First-principles data

## Cr2O5V in P-1, No. 2
DFT-r2SCAN results
calculated bandgap: 0.35 eV

## Cu5FeO13Rh6 in P-6m2, No. 187
r²SCAN+U results
calculated bandgap: 0.73 eV